DFT results

| Formula | Symmetry | System | Functional | Remark | Result |
|---|---|---|---|---|---|
| strontium manganese oxide Sr$_2$MnO$_4$ | I4/mmm, #139 | neutral V$_{Mn}$ center, simulation box of 28 atoms | PBE | doubtful | net spin magnetization integrated over the cell 0.273 μB; maximum local spin moment 2.131 μB |
| ZrHfN$_2$Cl$_2$ | R3m, #160 | neutral V$_{N}$ center (next to 1 Hf and 3 Zr), simulation box of 24 atoms | LDA | doubtful | net spin magnetization integrated over the cell 0.001 μB; maximum local spin moment 0.000 μB |
| zirconium titanium oxide ZrTi$_3$O$_8$ | Pm, #6 | neutral V$_{Ti}$ center (site 2 of 3), simulation box of 24 atoms | r2SCAN | - | net spin magnetization integrated over the cell 2 μB |
| Mo$_4$S$_6$SeTe | Pm, #6 | Br$_{S}$ center (site 5 of 6), 1 out of 12 | PBE+D3(BJ) | doubtful | net spin magnetization integrated over the cell 0.085 μB; maximum local spin moment 0.027 μB |
| indium gallium arsenide In$_4$Ga$_3$As$_7$ | Cm, #8 | Hg$_{Ga}$ center (site 3 of 3), 1 out of 9 | PBEsol | doubtful | net spin magnetization integrated over the cell 0.001 μB; maximum local spin moment 0.000 μB |
| chromium phosphorus tetrasulfide | C2/m, #12 | neutral V$_{Cr}$ center, simulation box of 36 atoms | r²SCAN+rVV10 | - | net spin magnetization integrated over the cell 12 μB; maximum local spin moment 2.702 μB |
| MoWSe$_3$Te | P3m1, #156 | Ta$_{W}$ center, 1 out of 4 | r²SCAN+rVV10 | doubtful: the moment doesn't fit the electron count, so bands are partly filled on this k-mesh | net spin magnetization integrated over the cell 0.625 μB; maximum local spin moment 0.118 μB |
| Na3BiO4 | P2/c | Zr substituting for Bi, 1 in 4 | r²SCAN+rVV10 | - | net spin magnetization integrated over the cell 1 μB; maximum local spin moment 0.397 μB |
| gallium aluminum nitride Ga$_3$Al$_5$N$_8$ | P3m1, #156 | Si$_{Ga}$ center (site 1 of 3), 16.7% Si-doped | PBE | doubtful | net spin magnetization integrated over the cell 0.156 μB; maximum local spin moment 0.174 μB |
| barium zirconium tin oxide Ba$_2$ZrSnO$_6$ | P4/mmm, #123 | vanadium substitutional on tin, 1 out of 4 | PBE | - | net spin magnetization integrated over the cell 1 μB; maximum local spin moment 0.936 μB |
| MgS | P3m1 | neutral Mg vacancy (site 3 of 8), 64-atom cell | r2SCAN | - | net spin magnetization integrated over the cell 2 μB; maximum local spin moment 0.410 μB |
| zinc telluride | R3m, #160 | Cl$_{Te}$ center, 25% Cl doping, +2% biaxial strain in the (111) plane | PBE | doubtful | net spin magnetization integrated over the cell 0.289 μB; maximum local spin moment 0.028 μB |